Calculated properties

We ran r²SCAN+rVV10 on the reaction Ge-S + HCl → Ge-Cl + H-S of one molecule with one Ge-S bond in amorphous GeS2 (at one 2.21 Å bond picked as typical, with the attacked Ge bonded to 4 S, and the leaving S to 2 Ge at an angle of 98° to the bond) (remark: a learned potential made the glass; other bonds change too) and found that its ZPVE contribution to the reaction energy ΔE_r (w.r.t. the gas-phase reactant and guest-free glass) is 0.06 eV.
We ran r²SCAN+rVV10 on the reaction SiHCl2* → SiCl2* + H* (decomposition of an adsorbed fragment; the group's H moves to a surface Ge atom that is two bonds from its site) at the two atoms of one dimer (Ge-SiHCl2 and Ge-H) on otherwise unpassivated Si(001)-(2×1) with Ge in the topmost layer (A = 2.36 nm² per surface cell) (remark: a bare dimer is flat rather than buckled in some state; the reference surface relaxed to a lower form) and found that its zero-point vibrational contribution to the energy of reaction is -0.03 eV.
When the etch step (*Ge)2(*GeH)GeF + F(g) → (*Ge)2GeF2 + *GeH• (F• breaking the Ge-Ge dimer bond) on dimer-reconstructed Ge(100)-(2×1) surface with each dimer atom capped by one H (surface area of 1.28 nm² per cell) is calculated with r²SCAN+rVV10, the reaction ZPE change, ΔZPE_rxn (product minus separated reactants) is 0.03 eV.
We ran r²SCAN+rVV10 on the reaction Te-O + HF → Te-F + H-O of one molecule with one Te-O bond in TeO₂ glass (single reaction site picked for a low TS: breaking bond 2.22 Å, first shell of attacked Te 4 O, first shell of leaving O 2 Te, angle at leaving atom 132°) (remark: a learned potential made the glass; other bonds change too; the molecule splits at another bond first) and found that its ZPVE contribution to the reaction energy ΔE_r (w.r.t. the gas-phase reactant and guest-free glass) is 0.06 eV.
When the reaction C=C + HBr → C(Br)-CH of one molecule with one C=C bond in hydrogenated amorphous carbon (a-C:H) with 36% H (modelled as C96H54) (at one 1.37 Å bond picked for a low product, with the attacked C bonded to 1 H and 2 C, and the double bond's other C to 3 C at angles of 108° and 127° to the bond) is calculated with r²SCAN+rVV10 (remark: the glass is a bond-switching model), the ZPVE contribution to the reaction energy ΔE_r (w.r.t. the gas-phase reactant and guest-free glass) is 0.20 eV.
When the ligand transfer F* + SiFCl3 → Cl* + SiF2Cl2, which hands Cl to a top Zr atom (originally bonded to 6 F) on (100)-oriented β-ZrF₄ surface (surface area of 1.54 nm² per cell) is calculated with r²SCAN+rVV10 (remark: the product has a lower form), the difference in zero-point vibrational energy between the separated products and the separated reactants is 0.02 eV.
When the etch step *RuCl + *Cl → RuCl2(g) (the Ru is an adatom, and takes Cl from the terrace) on RuAl(110) with 1.0 Cl per nm² on the terrace (surface area of 1.00 nm² per cell) is calculated with r²SCAN+rVV10 (remark: its electronic state is in doubt; r2SCAN+rVV10's magnetism here may be an artefact; the open-shell product is less sure), the zero-point contribution to ΔE_rxn to the separated products is -0.04 eV.
When the reaction Si-N + CH3OH → Si-OCH3 + H-N of one molecule with one Si-N bond in Si₂N₂O glass (single site selected for low E_TS, d(Si–N) = 1.73 Å, attacked Si bonded to 1 O + 3 N, leaving N to 3 Si, ∠Si–N–Si = 93° and 156° from this bond) is calculated with r²SCAN+rVV10 (remark: a learned potential made the glass; the attacked bond doesn't fully break), the ZPVE contribution to the reaction energy ΔE_r (w.r.t. the gas-phase reactant and guest-free glass) is 0.12 eV.